Simulation summary

According to rev-vdW-DF2, Al(CH3CH(CH2)CH3)3 adsorbed on Al/Sc-terminated Al3Sc(111) precovered with 2.0 acac per nm² (2.03 nm² cell, acac: acetylacetonate) (remark: this method missed its lab check on clean surfaces) has an adsorption energy E_ads (negative = bound) of -0.95 eV.

At the HSE06-D3//r2SCAN+rVV10 level, CO2 adsorbed on F-terminated Si(100)-(2×1) with one F per dimer atom (molecular adsorption, coverage 0.85 nm⁻²) (remark: not checked against measurements; at best metastable, as a reacted form is lower in r2SCAN+rVV10) shows an adsorption energy (negative if bound) of -0.33 eV.

At the rev-vdW-DF2 level, Co(CO)3(NO) adsorbed on Si-terminated CoSi2(111) precovered with 8.1 H per nm² (1.12 nm² cell) (remark: this method missed its lab check on clean surfaces; the layer rearranges into a lower form than its reference) shows an adsorption energy E_ads (negative = bound) of -0.41 eV and an adsorption energy difference from the bare surface (positive if weaker) of -0.02 eV.

According to rev-vdW-DF2, CO2 adsorbed on a silicon-terminated Mo3Si(110) slab precovered with 17.0 oxygen atoms per nm² (1.35 nm² of surface per periodic cell) (remark: this method missed its lab check on clean surfaces; the surface itself rearranges; the layer rearranges into a lower form than its reference; an adsorbed state may be short-lived; the layer has a lower arrangement that the search missed; the search may have missed a lower arrangement of the layer; may include a further rebuilding of the surface) has an adsorption energy E_ads (negative = bound) of -0.30 eV.

At the optB88-vdW//rev-vdW-DF2 level, c-CH2CH2CH2CH2CH2CH2/Rh(100) (remark: the same calculation in rev-vdW-DF2 missed its lab check) shows an adsorption energy E_ads (negative = bound) of -0.84 eV and a formation energy relative to CH4(g) and H2(g) of 2.99 eV.

At the optB88-vdW//rev-vdW-DF2 level, H2O2 on Cl-precovered Mo(110) (8.9 Cl/nm²) (1.12 nm² of surface per periodic cell) (remark: the same calculation in rev-vdW-DF2 missed its lab check on clean surfaces; an adsorbed state may be short-lived; only a state on top of the layer, and a chemisorbed one may have been missed) shows an adsorption energy E_ads (negative = bound) of -0.26 eV.

According to ωB97M-V//r2SCAN+rVV10, EtSH adsorbed on hydroxylated monoclinic ZrO2(001), with 7.5 bridging OH per nm² (molecular adsorption, coverage 0.93 nm⁻²) (remark: not checked against measurements) has an adsorption energy (negative if bound) of -0.90 eV.

At the rev-vdW-DF2 level, NH3 on Ru(10-15) in the presence of preadsorbed EtCp (1.8 ligands/nm²) (1.69 nm² of surface per periodic cell) (remark: this method missed its lab check on clean surfaces) shows an adsorption energy E_ads (negative = bound) of -0.99 eV.

According to rev-vdW-DF2//r2SCAN+rVV10, SiH(NMe2)3 adsorbed on 4H-SiC(0001), with one H on each top Si atom (coverage 1.02 per nm², intact) (remark: not checked against measurements) has an adsorption energy (negative if bound) of -0.46 eV.

At the optB88-vdW//rev-vdW-DF2 level, NbI5 adsorbed on a silicon-terminated NbSi2(10-12) slab precovered with 7.8 chlorine atoms per nm² (1.53 nm² of surface per periodic cell) (remark: the same calculation in rev-vdW-DF2 missed its lab check on clean surfaces; the surface itself rearranges; the layer rearranges into a lower form than its reference; an adsorbed state may be short-lived; it may split as it lands; the layer has a lower arrangement that the search missed) shows an adsorption energy E_ads (negative = bound) of -0.85 eV.

At the r2SCAN+rVV10 level, CH4 adsorbed on bare Nb(110) (coverage 0.81 per nm², intact) (remark: this method missed its lab check) shows an adsorption energy (negative if bound) of -0.14 eV.

At the r2SCAN+rVV10//rev-vdW-DF2 level, H2 adsorbed on Co/Si-terminated CoSi(100) precovered with 8.5 Cl per nm² (1.17 nm² cell) (remark: the same calculation in rev-vdW-DF2 missed its lab check on clean surfaces; the surface itself rearranges; the slab's lower magnetic state isn't used) shows an adsorption energy E_ads (negative = bound) of -0.23 eV and an adsorption energy difference from the bare surface (positive if weaker) of 0.61 eV.

According to rev-vdW-DF2, Cu(Me-amd) adsorbed on Al/Cu-terminated η2-CuAl(001) (axes b < c < a) (Me-amd: N,N'-dimethylacetamidinate) (remark: this method missed its lab check) has an adsorption energy E_ads (negative = bound) of -4.51 eV and a reaction energy to form it from solid copper and gaseous CH4, NH3 and H2 of 3.00 eV.

At the HSE06-D3//r2SCAN+rVV10 level, Zr(NEtMe)4 adsorbed on fluorinated bixbyite Y2O3(111), with 3.1 bridging F per nm² (coverage 0.52 per nm², intact) (remark: not checked against measurements) shows an adsorption energy (negative if bound) of -2.70 eV.

At the ωB97M-V//r2SCAN+rVV10 level, SiH3(NMe2) adsorbed on AlN(0001), with three F for every four top Al atoms (molecular adsorption, coverage 1.00 nm⁻²) (remark: not checked against measurements; the slab has an unscreened polarization field; a bond of the surface opens) shows an adsorption energy (negative if bound) of -2.11 eV.

According to HSE06-D3//r2SCAN+rVV10, SiHMe3 adsorbed on hydroxylated β-Ga2O3(010), with 5.8 terminal OH and 5.8 bridging OH per nm² (molecular adsorption, coverage 0.73 nm⁻²) (remark: not checked against measurements) has an adsorption energy (negative if bound) of -0.66 eV.

At the r2SCAN+rVV10//rev-vdW-DF2 level, HCHO adsorbed on the (100) facet of NiAl with Al as the terminating layer (remark: the same calculation in rev-vdW-DF2 missed its lab check) shows an adsorption energy E_ads (negative = bound) of -2.97 eV and a ΔE_f (vs. CH4(g), H2O(g), H2(g)) of -0.36 eV.

At the rev-vdW-DF2 level, TiI4 adsorbed on Al-terminated Al3Ti(110) with 17.1 × 10¹⁴ atoms/cm² of predeposited Al (1.4 nm² of surface per periodic cell) (remark: this method missed its lab check on clean surfaces; an adsorbed state may be short-lived; it may split as it lands) shows an adsorption energy E_ads (negative = bound) of -1.76 eV and an adsorption energy difference from the bare surface (positive if weaker) of 0.68 eV.

According to r2SCAN+rVV10//rev-vdW-DF2, Al(C2H5)Br2 adsorbed on Al-terminated D023-ZrAl3(110) (remark: the same calculation in rev-vdW-DF2 missed its lab check) has an adsorption energy E_ads (negative = bound) of -2.20 eV and a reaction energy to form it from solid aluminum and gaseous HBr, CH4 and H2 of -2.86 eV.

According to r2SCAN+rVV10//rev-vdW-DF2, CH3 adsorbed on Si-terminated tetragonal MoSi2(112) precovered with 3.6 (Cp) per nm² (1.65 nm² of surface per periodic cell) (remark: the same calculation in rev-vdW-DF2 missed its lab check on clean surfaces; the search may have missed a lower arrangement of the layer) has an adsorption energy E_ads (negative = bound) of -2.22 eV.

According to ωB97M-V//r2SCAN+rVV10, WF6/Cl-covered GaN(0001), 3 Cl per 4 top Ga (molecular adsorption, coverage 0.95 nm⁻²) (remark: not checked against measurements; the slab has an unscreened polarization field) has an adsorption energy (negative if bound) of -0.26 eV.

At the optB88-vdW//rev-vdW-DF2 level, CH3 on Ir(111) with 1.9 hfac nm⁻² preadsorbed (1.61 nm² cell, hfac: hexafluoroacetylacetonate) (remark: the same calculation in rev-vdW-DF2 missed its lab check on clean surfaces) shows an adsorption energy E_ads (negative = bound) of -2.09 eV.

According to RPBE//rev-vdW-DF2, CO* on Si-terminated tetragonal WSi2(112) with O* preadsorbed at 12.9 nm⁻² (1.24 nm² of surface per periodic cell) (remark: the same calculation in rev-vdW-DF2 missed its lab check on clean surfaces; the surface itself rearranges; may include a further rebuilding of the surface) has an adsorption energy E_ads (negative = bound) of -0.49 eV and an adsorption energy difference from the bare surface (positive if weaker) of -0.09 eV.

At the r2SCAN+rVV10 level, trimethylchlorosilane (TMCS) adsorbed on clean Re(0001) (molecular adsorption, coverage 0.95 nm⁻²) (remark: this method missed its lab check; at best metastable, as a reacted form is lower in r2SCAN+rVV10) shows an adsorption energy (negative if bound) of -0.84 eV.

At the r2SCAN+rVV10//rev-vdW-DF2 level, adsorbed HCHO on Al/Ru-terminated RuAl(110) (remark: the same calculation in rev-vdW-DF2 missed its lab check; the slab's lower magnetic state isn't used) shows an adsorption energy E_ads (negative = bound) of -1.99 eV and a ΔE_f (vs. CH4(g), H2O(g), H2(g)) of 0.62 eV.

At the r2SCAN+rVV10//rev-vdW-DF2 level, atomic Cl adsorbed on Si-terminated TaSi2(10-12) precovered with 15.7 Si per nm² (1.53 nm² cell) (remark: the same calculation in rev-vdW-DF2 missed its lab check on clean surfaces; the surface itself rearranges; the layer rearranges into a lower form than its reference; an adsorbed state may be short-lived; the layer has a lower arrangement that the search missed; the layer is metastable) shows an adsorption energy E_ads (negative = bound) of -3.92 eV.

According to HSE06-D3//r2SCAN+rVV10, PH3 adsorbed on α-cristobalite SiO2(101) with 4.9 NH2 per nm² (molecular adsorption, coverage 0.61 nm⁻²) (remark: not checked against measurements; the surface is metastable, as it has a lower form) has an adsorption energy (negative if bound) of -0.35 eV.

At the optB88-vdW//rev-vdW-DF2 level, SiH4 adsorbed on Si-terminated IrSi(011) (axes b < a < c) precovered with 7.6 Si per nm² (1.57 nm² cell) (remark: the same calculation in rev-vdW-DF2 missed its lab check on clean surfaces) shows an adsorption energy E_ads (negative = bound) of -0.35 eV.

According to HSE06-D3//r2SCAN+rVV10, WF6/diamond(111) with 1 ML of H atop the surface C atoms (molecular adsorption, coverage 1.14 nm⁻²) (remark: not checked against measurements; the program warned about an electronic state; the gap nearly closes, so it's sensitive to the cell and method) has an adsorption energy (negative if bound) of -0.32 eV.

According to RPBE-D3//r2SCAN+rVV10, aniline adsorbed on Ge(100)-(2×1), with one SH and one H on each dimer, and every SH on the same side of the row (molecular adsorption, coverage 0.78 nm⁻²) (remark: not checked against measurements) has an adsorption energy (negative if bound) of -0.63 eV.

At the RPBE-D3//r2SCAN+rVV10 level, AlMe2(OiPr) adsorbed on aminated monoclinic HfO2(001), with 3.8 bridging NH2 and 3.8 bridging OH per nm² (molecular adsorption, coverage 0.95 nm⁻²) (remark: not checked against measurements; counts from the monomer, though the vapour can be largely dimers; the surface is metastable, as it has a lower form) shows an adsorption energy (negative if bound) of -1.99 eV.

At the HSE06-D3//r2SCAN+rVV10 level, N2H4 adsorbed on bare hexagonal La2O3(0001) (molecular adsorption, coverage 0.83 nm⁻²) shows an adsorption energy (negative if bound) of -0.91 eV.